DFT results

| compound | symmetry | functional | result |
|---|---|---|---|
| Cs₆ZnCl₈ | R-3 | r2SCAN+rVV10 shifted to the HSE06 gap | static refractive index n(0) 1.66; electronic dielectric constant 2.76; refractive index n (λ = 589 nm) 1.68; Δn (long-wavelength limit) 0.002; double refraction for 589 nm light 0.003; Abbe number V_d 45 |
| Mn₃PS₈ | R-3m | r2SCAN+rVV10 shifted to the HSE06 gap | static refractive index n(0) 4.51; electronic dielectric constant 20.3; refractive index n (λ = 589 nm) 3.27; Δn (long-wavelength limit) 1.824; double refraction for 589 nm light 0.397; threshold energy for direct absorption of 1 per micrometer 0.42 eV |
| Rb₄PbBr₆ | R-3c | r2SCAN+rVV10 shifted to the HSE06 gap | static refractive index n(0) 1.79; electronic dielectric constant 3.22; refractive index n (λ = 589 nm) 1.84; Δn (long-wavelength limit) 0.006; double refraction for 589 nm light 0.006; Abbe number V_d 22 |
| Cs₃Au₂Br | Immm | r2SCAN shifted to the HSE06 gap | static refractive index n(0) 1.92; electronic dielectric constant 3.68; refractive index n (λ = 589 nm) 2.04; Δn (long-wavelength limit) 0.010; double refraction for 589 nm light 0.018; Abbe number V_d 9.0 |
| RbSmS₂ | R-3m | r2SCAN+rVV10 shifted to the HSE06 gap | static refractive index n(0) 2.15; electronic dielectric constant 4.64; refractive index n (λ = 589 nm) 2.26; Δn (long-wavelength limit) 0.098; double refraction for 589 nm light 0.123; Abbe number V_d 15 |
| Rb₄CrSe₄ | P4₂/nmc | r2SCAN+rVV10 shifted to the HSE06 gap | static refractive index n(0) 2.06; electronic dielectric constant 4.23; refractive index n (λ = 589 nm) 2.35; Δn (long-wavelength limit) 0.050; double refraction for 589 nm light 0.000; threshold energy for direct absorption of 1 per micrometer 1.99 eV |
| Cs(NH₃)NH₂ | Pnma | r2SCAN shifted to the HSE06 gap | static refractive index n(0) 1.64; electronic dielectric constant 2.69; refractive index n (λ = 589 nm) 1.66; Δn (long-wavelength limit) 0.044; double refraction for 589 nm light 0.057; Abbe number V_d 36 |
| K₅PPo | P4/mmm | r2SCAN shifted to the HSE06 gap + SOC | static refractive index n(0) 2.32; electronic dielectric constant 5.39; refractive index n (λ = 589 nm) 2.65; Δn (long-wavelength limit) 0.033; double refraction for 589 nm light 0.106; threshold energy for direct absorption of 1 per micrometer 0.98 eV |
| CaBiGa₂O₆ | R3 | r2SCAN shifted to the HSE06 gap | static refractive index n(0) 2.42; electronic dielectric constant 5.83; refractive index n (λ = 589 nm) 2.62; Δn (long-wavelength limit) 0.031; double refraction for 589 nm light 0.917; threshold energy for direct absorption of 1 per micrometer 1.39 eV |
| Cs4CdNi3F12 | R-3m | r2SCAN+U shifted to the HSE06 gap | static refractive index n(0) 1.57; electronic dielectric constant 2.46; refractive index n (λ = 589 nm) 1.58; Δn (long-wavelength limit) 0.007; double refraction for 589 nm light 0.007; Abbe number V_d 71 |
| Fr2Rh3S4 | Fmmm | r2SCAN+rVV10 shifted to the HSE06 gap | static refractive index n(0) 2.66; electronic dielectric constant 7.09; refractive index n (λ = 589 nm) 3.20; Δn (long-wavelength limit) 0.396; double refraction for 589 nm light 0.899; threshold energy for direct absorption of 1 per micrometer 2.06 eV |
| Ca₅In₂P₆ | Pbam | r2SCAN shifted to the HSE06 gap | static refractive index n(0) 2.97; electronic dielectric constant 8.80; refractive index n (λ = 589 nm) 3.57; Δn (long-wavelength limit) 0.223; double refraction for 589 nm light 0.660; threshold energy for direct absorption of 1 per micrometer 1.83 eV |